| crystal | symmetry | system | method | remark | isotropic ¹⁰³Rh hyperfine coupling a [MHz] | anisotropic ¹⁰³Rh hyperfine constant b (A∥ = a + 2b) [MHz] |
|---|---|---|---|---|---|---|
| β-Si3N4 | P63/m | Rh on Si's site, charge -1, spin 1, about C1 symmetry, nucleus: Rh with 4 N at 1.91 to 2.05 Å, part of the defect and with the most spin | DD-PBE0 on HSE06 geometries | transition-metal guests' couplings missed their lab check; the orbital term is left out, and may be large | 38.7 | 17.7 |
| cubic diamond (carbon) | - | Rh at a substitutional site, charge 0, spin 1/2, about C3v symmetry, nucleus: Rh with 12 C at 1.83 to 2.57 Å, part of the defect, 1.83 Å from the atom with the most spin | hybrid DFT (HSE06) | transition-metal guests' couplings missed their lab check; the orbital term is left out, and may be large | -8.56 | -36.5 |